{"formula": "IGZO (InGaZnO4)", "sg": "P2/m, No. 10", "case": "V_Zn, Ga and Zn ordered in rows, charge -2, atom: O with 2 Ga at 1.83 to 1.96 Å and 1 Zn at 1.91 Å, 2.1 Å from the defect", "xc": "PBEsol ΔSCF on r²SCAN geometries", "remark": "such values missed their lab check", "oxygen 1s core-electron binding energy minus its value at the same site in the defect-free lattice [eV]": -1.29, "O 1s BE shift referenced to the mean over O sites in the pristine host [eV]": -1.19}